At the optB88-vdW//rev-vdW-DF2 level, Al(CH3)3 adsorbed on Rh(111) precovered with 7.0 CH3 per nm² (1.01 nm² cell) (remark: a rough estimate, and no saddle; the path's top lies elsewhere) shows an energy cost of forcing the molecule through the layer, with respect to the gas of 0.06 eV.

According to RPBE//rev-vdW-DF2, SiH3N(CH3)2 adsorbed on Si-terminated C54-TiSi2(111) precovered with 3.9 (Cp) per nm² (supercell area of 1.82 nm²) (remark: the layer has a lower arrangement that the search missed; a rough estimate, and no saddle; the path's top lies elsewhere) has an energy cost of forcing the molecule through the layer, with respect to the gas of 3.06 eV.

According to RPBE//rev-vdW-DF2, Al(C2H5)3 on Al/Ni-terminated NiAl(110) with preadsorbed acac (2.4 nm⁻²) (1.64 nm² cell, acac: acetylacetonate) (remark: a rough estimate, and no saddle; the path's top lies elsewhere) has an energy cost of forcing the molecule through the layer, with respect to the gas of 3.90 eV.

According to rev-vdW-DF2, Ir(MeCp)(chd) adsorbed on Ir(211) precovered with 7.7 NH per nm² (1.82 nm² cell, chd: 1,3-cyclohexadiene) (remark: a rough estimate, and no saddle; the path's top lies elsewhere) has an energy cost of forcing the molecule through the layer, with respect to the gas of 0.86 eV.